Computed values

SnO$_2$(110) (rutile, fluorinated, F coverage 9.3 nm⁻²), reaction Sn(OiPr)2* + 2 F* → Sn vacancy + SnF2(OiPr)2(g) at a top Sn atom (originally bonded to 5 O and 1 F), surface unit cell of 1.29 nm²
functional: r2SCAN+rVV10
remark: not checked against measurements; a state may be metastable; sensitive to the slab's thickness
desorption energy of the etch product: 3.90 eV

amorphous In-Zn-O with In:Zn = 1:5, O atom (bonded to 1 In and 3 Zn; 3.19 Å from the defect) at an O vacancy (charge 0; the missing O was bonded to 2 In and 2 Zn; nearest metals Zn at 1.7 Å, In at 1.9 Å, In at 2.3 Å, Zn at 2.3 Å and Zn at 2.9 Å)
functional: r2SCAN meta-GGA
remark: not checked against measurements; a learned potential made the glass; it may ionize in a larger cell; with the core hole its sign may differ
initial-state O 1s binding-energy shift (relative to its element's mean in the defect-free film): -0.24 eV
initial-state O 1s binding-energy shift (relative to the same atom without the defect): -0.07 eV

a-InGaZnO (In:Ga:Zn = 5:1:6), O atom (neighbours Ga at 1.89 Å (which has 4 O), Zn at 1.96 Å (4 O), In at 2.24 Å (5 O), Zn at 2.27 Å (5 O)), quenched structure 6, no defects
functional: HSE06 ΔSCF on r2SCAN geometries
remark: not checked against measurements; a learned potential made the glass
core-level O 1s binding-energy shift (relative to its element's mean in the defect-free film): 0.41 eV

B-doped silica glass with B/Si = 4/15 (simulated as Si$_{30}$B$_8$O$_{72}$), one He atom, at one cell's bottleneck, in a ring of 8 Si and 8 O atoms, centred 2.14 Å from the nearest atom of the undisturbed glass, closest contact He to O 2.36 Å, at the transition state
functional: r2SCAN+rVV10
remark: the glass is a bond-switching model
harmonic wavenumber of the guest with the glass held still (highest mode): 430 cm-1
harmonic wavenumber of the guest with the glass held still (2nd highest mode): 170 cm-1

HfZrO4 (Pc), Al on Zr's site next to La on Zr's site, polar orthorhombic phase, Hf and Zr in alternate (001) planes, charge -1, spin 1/2, about C1 symmetry, nucleus: O with 1 O at 2.09 Å, 2 Hf at 2.14 to 2.21 Å and 1 Zr at 2.15 Å, with the most spin
functional: HSE06 hybrid DFT
remark: this charge is never the stable one
isotropic ¹⁷O hyperfine coupling a: -85.1 MHz
axial ¹⁷O hyperfine coupling b (A∥ = a + 2b): -82.0 MHz
quadrupole coupling eQVzz/h of ¹⁷O: -8.15 MHz
field-gradient asymmetry η: 0.24
net spin on the atom (in its Voronoi cell): 0.509 electrons
net s spin on the atom (in its PAW sphere): 0.014 electrons

Al1 Sc1 (No. 221), self-supporting film (orientation (110), thickness 1.19 nm), 5-layer slab
functional: PBEsol on rescaled r2SCAN geometries
remark: not checked against measurements
excess energy over the bulk crystal (0 K): 0.291 eV/atom
excess energy per nominal surface area (0 K): 1.47 J/m²

an O vacancy with 2 N in place of 2 O beside it near the interface of orthorhombic Hf0.5Zr0.5O2(100) on amorphous SiO2, 0.3 Å into the orthorhombic Hf0.5Zr0.5O2 from interface 1
functional: HSE06 hybrid DFT
remark: one site in one model
net spin moment (charge state -2): 0.00 μB

Al2 Pt1 (No. 225), self-supporting film (orientation (100), thickness 1.67 nm), 11-atomic-layer slab with two Al-terminated surfaces
functional: RPBE on rescaled r2SCAN geometries
density of states at the Fermi level: 0.360 states/(eV atom)

organosilicate glass (SiCOH) with CH3/Si = 1 (Si$_{22}$C$_{22}$O$_{33}$H$_{66}$ model), one Kr atom, lowest-energy interstitial site of one cell, centre 2.09 Å from the nearest pristine host atom, shortest contact with the host Kr···H 2.81 Å
functional: PBE0-D3(BJ) on r2SCAN+rVV10 geometries
remark: not checked against measurements; the glass is a bond-switching model
solution energy (from the free gas, negative if bound): -0.14 eV

AlF3, recoiling Al atom, α-AlF3 structure, bonded to 6 F, 176-atom cell at 0 K, kicked along [1 -0.14 -0.86 -0.18], 22° from pointing at a bonded neighbour, on a line that passes 0.5 Å from the F atom 4.1 Å ahead, one trajectory after a recoil of 56.3 eV
functional: r2SCAN molecular dynamics
kinetic energy of the struck atom (at 35.99 fs): 5.03 eV
kinetic energy of the struck atom (at 54.38 fs): 0.13 eV
kinetic energy of the struck atom (at 81.07 fs): 1.06 eV
kinetic energy of the struck atom (at 122.58 fs): 1.77 eV
kinetic energy of the struck atom (at 181.69 fs): 0.48 eV
kinetic energy of the struck atom (at 271.8 fs): 0.25 eV

hydroxylated monoclinic ZrO2(-111), with 4.5 bridging OH per nm², Ta atom (in C12H29N3Ta; bonded to 3 N, and to 2 O of the surface) of the adsorbed product of the step O-H* + Ta(NtBu)(NEt2)3 → O-Ta(NtBu)(NEt2)2* + HNEt2, coverage 0.75 per nm²
functional: r2SCAN ΔSCF on r2SCAN+rVV10 geometries
remark: its lab check passed, but had no case like this; its calibration, in a metal, may not carry over; the product may have lower forms; less sure for a transition metal in a compound
core-level Ta 4f7/2 binding energy (from the vacuum level of the adsorbate-free surface, calibrated to one measured line): 29.33 eV

Ge substituting for Cu at the coincidence interface of Al-terminated θ-CuAl2(001) with two sheets of graphene, one solute atom per 1.08 nm², matched at 3:20 surface cells, rotated by 15°, graphene strained by 3.5% and -0.4%
functional: rev-vdW-DF2
remark: not checked against measurements; an idealized interface, with no sites tried inside the graphene
segregation energy from a substitutional site in bulk CuAl2 (negative if bound) (most stable site): -0.37 eV

aqueous [VO$_2$(C$_2$H$_4$O$_2$)$_2$(H$_2$O)$_2$]⁺ ion, distorted octahedral, singlet, ligand bound by 2 carboxyl O, protonated at carboxyl O ×2; ligand, in any protonation state: acetate
functional: B3LYP-D4/C-PCM with no outer waters
O-H bond length of the most positive H: 0.973 Å
zero-point energy: 480.8 kJ/mol
coordination number of V: 6

monoclinic HfO2 (P21/c), Nb on Hf's site next to Si on Hf's site, net spin 0 μB at charge +1 and 1 μB at charge 0
functional: DD-r2SCAN
remark: such values missed their lab check
vertical emission energy if radiative (electron capture at charge +1): 1.19 eV
vertical photoionization energy (electron release from charge 0): 3.11 eV

antiferroelectric PbZrO$_3$, $\mathrm{Sn_{Pb}}$ defect, Wyckoff site 4g, coordinated by 4 O atoms, average bond length 2.50 Å
functional: DD-RSH-CAM
remark: a further charge may be stable
lowest stable charge: -4 e

amorphous In-Zn-O with In:Zn = 2:1, O atom (neighbours In at 2.07 Å (which has 5 O), In at 2.19 Å (6 O), In at 2.29 Å (6 O), In at 2.40 Å (6 O)), quenched structure 5, no defects, broadening of 1 eV, energy axis shifted so the ZnO peak matches experiment
functional: r2SCAN with a full core hole
remark: not checked against measurements; a learned potential made the glass
peak cross-section of the O K-edge absorption (1st of 2 peaks): 0.76 Mb
peak cross-section of the O K-edge absorption (2nd of 2 peaks): 0.96 Mb

third transition state in the aqueous cleavage of the Si-O bond of SiF3-OSn(OH)3 (a cluster model of a silicate of Sn) by HF, 3 further explicit waters, etchant at 1 mol/L, associative path; at this point: Si-O forms
functional: B3LYP-D4/C-PCM
Si-O distance (bond to the leaving group): 1.725 Å
magnitude of the imaginary frequency: 68 cm-1
Si-O distance (forming bond): 3.006 Å
angle between the forming bond and the bond to the leaving group: 72 degrees

P on S's site in free-standing monolayer MoS2 (2H) under 4% biaxial tension
functional: HSE06 hybrid DFT
remark: such values missed their lab check
transition level above valence band (+1/0): -0.28 eV
transition level below conduction band (+1/0): 1.57 eV
transition level relative to the vacuum level (+1/0): -6.44 eV
transition level above valence band (0/-1): 0.60 eV
transition level below conduction band (0/-1): 0.69 eV
transition level relative to the vacuum level (0/-1): -5.56 eV

a-InGaZnO (In:Ga:Zn = 5:1:3), O atom (neighbours Ga at 1.84 Å (which has 4 O), Zn at 1.94 Å (4 O), Zn at 2.20 Å (5 O), Zn at 2.40 Å (5 O); 3.26 Å from the defect) at an O vacancy (charge +2; the missing O was bonded to 2 In and 2 Zn; nearest metals Zn at 2.4 Å, In at 2.6 Å, Zn at 2.6 Å, In at 2.7 Å and In at 3.3 Å)
functional: LAK with a full core hole on r2SCAN geometries
remark: such values missed their lab check; a learned potential made the glass; includes a lasting rearrangement of the glass
shift of the onset of the O K-edge absorption (relative to the same atom without the defect): -0.28 eV
shift of the centroid of the O K-edge absorption (relative to the same atom without the defect): 0.01 eV

OH-terminated a-InGaZnO$_4$, reconstructed, then dosed with HF at 0.9 nm⁻², recoil ejection of F from the surface, PKA: F with 1 F–Ga bond to the surface, depth from topmost atom: 0.22 Å, direction: outward normal, cell: 1.16 nm², temperature: 0 K
functional: r2SCAN meta-GGA
remark: a learned potential made the glass; on a coarse k-mesh that may miss the band edges
theoretical band gap of the slab (before the kick): 2.23 eV

GeH$_4$ on the bare GaAs(110) surface, non-dissociative adsorption, θ = 0.74 nm⁻²
functional: r2SCAN+rVV10
shortest bond from adsorbate H to surface Ga: 2.06 Å
largest change in Ge-H bond length on adsorption: 0.037 Å

low-cristobalite SiO$_2$(101) (single-silanol coverage: 4.9 nm⁻²), band of the skeletal bend at CH bonded to two C and Ru (mixed with the antisymmetric Ru-C stretch of CH bonded to two C and Ru; the lower in wavenumber of 2 such; 2 modes per cell) at the reacting site before the step O-Ru(C5H5)* + H2O → O-Ru(OH)* + CpH (earlier: RuCp2 binds at O-H and loses Cp as CpH), 1.6 nm² supercell
functional: rev-vdW-DF2
remark: such values missed their lab check in r2SCAN+rVV10
harmonic wavenumber (intensity-weighted mean): 561 cm-1

amorphous In-Zn oxide (In:Zn = 5:1), In atom (bonded to 5 O; 3.43 Å from the defect) at an O vacancy holding one H (charge -1; as H on metal; the missing O was bonded to 3 In; nearest metals In at 1.8 Å, In at 2.1 Å, In at 2.4 Å, In at 3.4 Å and In at 3.6 Å)
functional: LAK on r2SCAN geometries
remark: such values missed their lab check, which had only other elements; a learned potential made the glass; it may ionize in a larger cell; metals trap two of the electrons, and in HSE06 such forms are almost never as stable as charge +1
quadrupole coupling C_Q of ¹¹⁵In: 226 MHz

(Zn, Mo) co-doped layered hexagonal AlN with 25% Zn and 8.33% Mo on the cation sites, layers held flat, fully relaxed, single Al$_{32}$Zn$_{12}$Mo$_4$N$_{48}$ SQS
functional: HSE06 on r2SCAN+rVV10 geometries
remark: not checked against measurements; an electronic state is unsure; a structure has almost no gap, so the k-mesh may be too coarse; a structure wasn't relaxed in its final electronic state
energy relative to the wurtzite phase: 208.5 meV per formula unit

diamond cubic Si (Fd-3m), Sn on Si's site next to interstitial Ni, charge +1, spin 1/2, about Cs symmetry, nucleus: Si with 4 Si at 2.34 to 2.47 Å and 1 Ni at 2.37 Å, 2.37 Å from the atom with the most spin, mean of 2 alike
functional: HSE06 hybrid DFT
remark: sensitive to the k-mesh
net spin on the atom (in its Voronoi cell): 0.009 electrons
net s spin on the atom (in its PAW sphere): -0.001 electrons
net p spin on the atom (in its PAW sphere): 0.002 electrons
net d spin on the atom (in its PAW sphere): 0.002 electrons

4H-SiC (P63mc), Al on Si's site next to Si on C's site, on the quasi-cubic site of C and the quasi-cubic site of Si, net spin 0 μB at charge +1 and 1 μB at charge 0
functional: HISS
remark: this method missed its lab check
transition level above valence band (+1/0): 0.87 eV
transition level below conduction band (+1/0): 2.81 eV

amorphous In-Ga-O with In:Ga = 2:1, Ga atom (neighbours O at 1.84, 1.88, 1.98 and 2.04 Å; H at 1.77 Å; nearest metal In at 3.30 Å; 1.77 Å from the defect) at an O vacancy holding one H (charge +1; as H on metal; the missing O was bonded to 1 In and 2 Ga; nearest metals Ga at 1.8 Å, Ga at 2.0 Å, In at 2.6 Å, In at 3.3 Å and In at 3.3 Å)
functional: LAK ΔSCF on r2SCAN geometries
remark: not checked against measurements; a learned potential made the glass; without the cell's charged background, about 0.2 eV higher per unit of positive charge
core-level Ga 2p binding-energy shift (relative to its element's mean in the defect-free film): 0.34 eV

V2AlC (P63/mmc), Cl migration by the interstitial mechanism, in the fastest direction, within the (001) plane, under 1 bar each of HCl and H2, as if the solution stayed dilute and no compound formed
functional: r2SCAN + harmonic transition-state theory
remark: not checked against measurements; one saddle of the network is mostly a move of host atoms, with an assumed prefactor
log10 of the permeability in atoms/(m s) (100 °C): -65.6
log10 of the permeability in atoms/(m s) (400 °C): -28.9
log10 of the permeability in atoms/(m s) (800 °C): -11.7

a Si vacancy near the interface of Al2O3 on Si(001), 1.8 Å into the Si from interface 2, the lower (001) face of Si against Al2O3, at a site bonded to 4 Si
functional: r2SCAN meta-GGA
remark: one site in one model; a metastable level in HSE06; includes a wider rearrangement of the stack; not converged with the cell's size; the same calculation in HSE06 missed its lab check
transition level above valence band of Si (+2/+1): 0.20 eV

aqueous-phase oxidation of Si(OH)$_3$-GeH$_3$ (a model cluster for SiGe) with H$_2$SO$_5$ at the Si-Ge bond, 1 mol dm⁻³ preassociated etchant, 3 further water molecules treated explicitly, oxidation in more than one elementary step
functional: ωB97M-V/C-PCM//B3LYP-D4
remark: this method missed its lab check; ωB97M-V's barriers for Ge and SiGe are far above those from measured etch rates
Gibbs energy barrier at 25 °C (largest rise from the reactants or any minimum reached first): 97.8 kJ/mol
log10 of the Eyring rate per bond in s⁻¹ (25 °C, 1 mol/L of preassociated etchant): -4.3

Al1 Ti1 (No. 123), L10 structure, under a constant hydrostatic tension of 2 GPa
functional: r2SCAN meta-GGA
lattice constant a: 3.998 Å
lattice constant c: 4.086 Å

an O vacancy near the interface of SiO2 on relaxed Si0.25Ge0.75(001), 0.0 Å into the amorphous SiO2 from interface 1, at a site bonded to 2 Si, Fermi level at the VBM of Si0.25Ge0.75, against O2 molecules
functional: r2SCAN meta-GGA
remark: one site in one model; not checked against measurements
formation energy (charge 0): 4.75 eV
formation energy (charge -1): 7.78 eV
formation energy (charge -2): 8.63 eV